When cleavage through a sheet of Mo on Ru sites in the (0001) plane of Ru (P63/mmc) (3.95 Mo per nm² or 1 per 4 primitive cells of the plane, neutral cell, cut between atomic planes 2.13 Å apart) is calculated with RPBE on rescaled r2SCAN geometries (remark: the same calculation in r2SCAN missed its lab check), the segregation energy per Mo atom from the bulk to the relaxed fracture surface (negative for an embrittler) is 0.09 eV and the change in relaxed work of separation ΔW_sep/W_sep,0 relative to the pure crystal is 1.1 %.